Calculated properties

Calculations on the (100) facet of tetragonal Sn2IrRhCa (P4/nmm) (8.8-Å-thick slab) with DFT (PBEsol) yield a density of states within about 0.2 eV of the Fermi energy of 0.517 states/eV per atom.

With DFT (PBEsol), we obtain for the (10-10) facet of hexagonal InAu (P63/mmc) (7.4-Å-thick slab) (remark: doubtful) a density of states within about 0.2 eV of the Fermi energy of 0.467 states/eV per atom.